First-principles data

* tetragonal BaAu6Sn2 [P4/mmm, No. 123]: DFT-r2SCAN dNN(Au–Sn) 2.75 Å, Au–Au nearest-neighbor distance 2.89 Å, dNN(Ba–Au) 3.67 Å
* tetragonal CaPd6Sb [P4/mmm, No. 123]: DFT-r2SCAN mean Bader basin volume V_Bader of Ca 11.5 Å^3, mean Bader basin volume V_Bader of Pd 17.5 Å^3, mean Bader basin volume V_Bader of Sb 16.7 Å^3
* ScHfInAl [P4mm]: DFT-r2SCAN CIE 1976 lightness 74, redness (a*) 1, b* -1, C*ab 2
* rhombohedral La2MgPt6B [R-3m, No. 166]: DFT-r2SCAN reflectance (λ = 450 nm) 50 %, reflectance (λ = 550 nm) 53 %, reflectance (λ = 633 nm) 50 %, reflectance (λ = 650 nm) 50 %
* YAgUS4 [Imma]: r2SCAN+rVV10 Bader partial charge averaged over Ag sites 0.51 e, Bader partial charge averaged over Y sites 2.01 e, Bader partial charge averaged over U sites 2.12 e, Bader partial charge averaged over S sites -1.16 e
* tetragonal SrMg2Ag4 [I4/mmm, No. 139]: DFT-r2SCAN Sr-4d N(EF) per eV per Sr atom 0.70, Ag-4d N(EF) per eV per Ag atom 0.031
* monoclinic Fe2Co [C2/m, No. 12]: DFT-r2SCAN product of resistivity and electron mean free path along the least favourable axis 11.3 ×10⁻¹⁶ Ω m², transport spin polarization 73 %
* rhombohedral Na4Ce3BiS8 [R-3m, No. 166]: r2SCAN shifted to the HSE06 gap refractive index at 589 nm (E ⊥ c) 2.26, RI at 589 nm (along c) 2.12